DFT results

formula & space group & theory & result \\
\hline
Er₅Co₂Te₂ & Cmcm & r2SCAN & worst-axis resistivity scaling figure of merit ρ0 × λ 47.2 ×10⁻¹⁶ Ω m²; spin polarization P of the electric current 37 % \\
HoGa₆ & P4/nbm & r2SCAN & worst-axis resistivity scaling figure of merit ρ0 × λ 44.0 ×10⁻¹⁶ Ω m² \\
La₂Ir₂Ag & Immm & r2SCAN & worst-axis resistivity scaling figure of merit ρ0 × λ 22.3 ×10⁻¹⁶ Ω m² \\
Ti₄ZnAl₃ & P4/mmm & r2SCAN & worst-axis resistivity scaling figure of merit ρ0 × λ 36.1 ×10⁻¹⁶ Ω m² \\
Y₂Cr₄Si₃C₃ & C2/c & r2SCAN & worst-axis resistivity scaling figure of merit ρ0 × λ 124 ×10⁻¹⁶ Ω m² \\
MgHfPt₄Si₂ & Amm2 & r2SCAN & worst-axis resistivity scaling figure of merit ρ0 × λ 47.6 ×10⁻¹⁶ Ω m² \\
Sr₆IrZn & C2/m & r2SCAN+rVV10 & worst-axis resistivity scaling figure of merit ρ0 × λ 35.2 ×10⁻¹⁶ Ω m² \\
Ba₂PtAg₃Sn₄ & P-4m2 & r2SCAN & worst-axis resistivity scaling figure of merit ρ0 × λ 56.0 ×10⁻¹⁶ Ω m² \\
GdAu₃Al₇ & R-3c & r2SCAN & worst-axis resistivity scaling figure of merit ρ0 × λ 59.0 ×10⁻¹⁶ Ω m² \\
La₂Ir₃Ge & R-3m & r2SCAN & worst-axis resistivity scaling figure of merit ρ0 × λ 16.0 ×10⁻¹⁶ Ω m² \\
ordered IrGe₀.₂₅Si₀.₇₅ & Pm & r2SCAN & worst-axis resistivity scaling figure of merit ρ0 × λ 33.9 ×10⁻¹⁶ Ω m² \\
Sc₃CoPd & Fmmm & r2SCAN & worst-axis resistivity scaling figure of merit ρ0 × λ 48.8 ×10⁻¹⁶ Ω m² \\
HfNi₂Ga₅ & I4/mmm & r2SCAN & worst-axis resistivity scaling figure of merit ρ0 × λ 24.6 ×10⁻¹⁶ Ω m² \\
Cr₅Rh₆Ir & Immm & r2SCAN & worst-axis resistivity scaling figure of merit ρ0 × λ 15.0 ×10⁻¹⁶ Ω m² \\
NaGa₄ & I4/mmm & r2SCAN & worst-axis resistivity scaling figure of merit ρ0 × λ 61.3 ×10⁻¹⁶ Ω m² \\
NiPt₃Zn & C2/m & r2SCAN & worst-axis resistivity scaling figure of merit ρ0 × λ 15.8 ×10⁻¹⁶ Ω m²; spin polarization P of the electric current 46 % \\
AuTe₂I & Pmma & r2SCAN+rVV10 & worst-axis resistivity scaling figure of merit ρ0 × λ 520 ×10⁻¹⁶ Ω m² \\
SrAu₁₀Ga₂ & Fmmm & r2SCAN & worst-axis resistivity scaling figure of merit ρ0 × λ 25.4 ×10⁻¹⁶ Ω m² \\
Mg₅Ag₅Zn₂ & R-3m & r2SCAN & worst-axis resistivity scaling figure of merit ρ0 × λ 16.1 ×10⁻¹⁶ Ω m² \\
TiMn₃Ga₂C₂ & P3m1 & r2SCAN & worst-axis resistivity scaling figure of merit ρ0 × λ 53.3 ×10⁻¹⁶ Ω m²; spin polarization P of the electric current -13 % \\
Ba₃RhAu₂ & Pnma & r2SCAN & worst-axis resistivity scaling figure of merit ρ0 × λ 52.7 ×10⁻¹⁶ Ω m² \\
BaNi2Zn9 & I41/amd & r2SCAN & worst-axis resistivity scaling figure of merit ρ0 × λ 18.8 ×10⁻¹⁶ Ω m² \\
Zr₂Ni₃Sn₂ & R3m & r2SCAN & worst-axis resistivity scaling figure of merit ρ0 × λ 29.7 ×10⁻¹⁶ Ω m² \\
MgRh₂Al₃ & Cmcm & r2SCAN & worst-axis resistivity scaling figure of merit ρ0 × λ 17.5 ×10⁻¹⁶ Ω m² \\